Calculated properties

9R lithium metal, neutral V_Li defect (site 1 of 2), 48-atom cell, from the pure elements / PET-MAD-S 1.6 (machine-learned potential) / defect formation energy: 0.58 eV
Ni1 Pt1 Si2 (space group #31), neutral V_Ni defect, 32-atom cell, from the pure elements / SevenNet-0 (machine-learned potential) / defect formation energy: 1.29 eV
Cu2AlGaS4 (space group P-3m1), neutral Ga vacancy, 32-atom cell, from the pure elements / SevenNet-0 (machine-learned potential) / defect formation energy: 2.65 eV
NbPO5 (space group P4/nmm), neutral O vacancy (next to 1 Nb), 28-atom cell, from the pure elements / MACE-MPA-0 (machine-learned potential) / defect formation energy: 4.76 eV
α-lithium aluminum oxide, neutral Fᵢ defect, under -0.75% of biaxial strain in the (0001) plane ({111} on the underlying cubic axes), 28-atom cell, from the pure elements / SevenNet-0 (machine-learned potential) / defect formation energy: 1.15 eV
rock-salt RbBr (space group Fm-3m), neutral Rb interstitial, 32-atom cell, Br-rich / PBEsol (remark: doubtful) / defect formation energy: 5.85 eV
CdAs2O6 (space group P-31m), neutral O vacancy, 27-atom cell, from the pure elements / MACE-MPA-0 (machine-learned potential) / defect formation energy: 3.85 eV
Au1 In1 Pd3 Sn1 (space group #156), neutral V_Pd defect (next to 3 Au, 2 In, 3 Pd and 3 Sn), 36-atom cell, from the pure elements / PET-OMAD-S (machine-learned potential) / defect formation energy: 0.73 eV
Cd2 Mg1 O6 Zn3 (space group #5), neutral Cdᵢ defect, 36-atom cell, from the pure elements / PBE / defect formation energy: 2.54 eV
alpha-tungsten disilicide, neutral Bᵢ defect, 27-atom cell, from the pure elements / LDA (remark: doubtful: it includes the strain energy of another functional's geometry) / defect formation energy: 3.22 eV
R8 Si (space group R-3), neutral Si vacancy (site 1 of 2), 32-atom cell, from the pure elements / MS2 (remark: doubtful: it includes the strain energy of another functional's geometry) / defect formation energy: 3.49 eV
spinel cadmium chromium selenide (space group #227), neutral V_Cr defect, 28-atom cell, from the pure elements / PBEsol / defect formation energy: 2.81 eV
ordered Sn₀.₁Ge₀.₂Si₀.₇ (space group #8), neutral Fᵢ defect, 30-atom cell, from the pure elements / SevenNet-l3i5 (machine-learned potential) / defect formation energy: -2.06 eV
Al2 Nb1 Ru3 (space group #65), neutral Ru_Nb defect, 24-atom cell, from the pure elements / PET-OMAD-S (machine-learned potential) / defect formation energy: 2.30 eV
Al2SeS (space group P-6m2), neutral Al vacancy (next to 1 Al and 3 Se), 32-atom cell, from the pure elements / LDA (remark: doubtful: it includes the strain energy of another functional's geometry) / defect formation energy: 2.51 eV
Ga3 In1 Se3 Te1 (space group #156), neutral Ga_In defect, under -0.75% of biaxial strain in the (0001) plane (on the ordered crystal's own axes), 32-atom cell, from the pure elements / LDA (remark: doubtful: it includes the strain energy of another functional's geometry) / defect formation energy: -0.15 eV
NbWS3Se (space group P3m1), neutral S vacancy (site 1 of 3), 24-atom cell, from the pure elements / PBE+D3(BJ) / defect formation energy: 3.83 eV
ordered Sn₀.₂₅Si₀.₇₅ (space group #160), neutral V_Sn defect, 28-atom cell, Sn-rich / PBEsol / defect formation energy: 2.27 eV
Ba2ZrSnO6 (space group Fm-3m), neutral Zr-on-Ba antisite, 40-atom cell, from the pure elements / SevenNet-0 (machine-learned potential) / defect formation energy: 2.54 eV
wurtzite AlN (space group P63mc), neutral N-on-Al antisite, 36-atom cell, Al-rich / LDA / defect formation energy: 13.02 eV
TiCrC2 (space group R-3m), neutral Ti-on-Cr antisite, 28-atom cell, from the pure elements / r2SCAN (remark: doubtful: it includes the strain energy of another functional's geometry) / defect formation energy: -2.07 eV
R8 germanium (space group #148), neutral V_Ge defect (site 2 of 2), 32-atom cell, from the pure elements / CHGNet 0.3.0 (machine-learned potential) / defect formation energy: 0.23 eV
SnPtTe4 (space group P2/m), neutral Te-on-Pt antisite, 24-atom cell, from the pure elements / SCAN (remark: doubtful: it includes the strain energy of another functional's geometry) / defect formation energy: 1.75 eV
Mo2 S6 W1, neutral Mo_W defect in a sheet, 36-atom cell, from the pure elements / PBE (remark: doubtful: it includes the strain energy of another functional's geometry) / defect formation energy: -0.20 eV
VGe3 (space group Pm-3n), neutral H interstitial, 32-atom cell, Ge-rich / PBEsol / defect formation energy: 0.67 eV
Ga3 Hf3 Ti2 (space group #193), neutral Ga_Hf defect, 32-atom cell, from the pure elements / SevenNet-0 (machine-learned potential) / defect formation energy: 0.43 eV
TaSnS2 (space group P63/mmc), neutral Ta interstitial, 32-atom cell, from the pure elements / PET-OMAD-S (machine-learned potential) / defect formation energy: 0.89 eV
1T-titanium diselenide, neutral V_Se defect, 27-atom cell, Ti-rich / PBE+D3(BJ) / defect formation energy: 0.73 eV
Cd1 Hg1 Se1 Te1 (space group #156), neutral Fᵢ defect, 36-atom cell, from the pure elements / PET-MAD-S 1.6 (machine-learned potential) / defect formation energy: -2.27 eV
Ir1 O4 Ti1 (space group #119), neutral Ti_Ir defect, 30-atom cell, from the pure elements / PBE / defect formation energy: -7.81 eV
Cr2 Si6 W1 (space group #21), neutral V_W defect, 36-atom cell, from the pure elements / r2SCAN (remark: doubtful: it includes the strain energy of another functional's geometry) / defect formation energy: 2.78 eV
laitakarite (Bi₄Se₃) (space group #166), neutral V_Bi defect (next to 3 Bi and 3 Se), 28-atom cell, Se-rich / MACE-MPA-0+D3(BJ) (machine-learned potential) / defect formation energy: 0.73 eV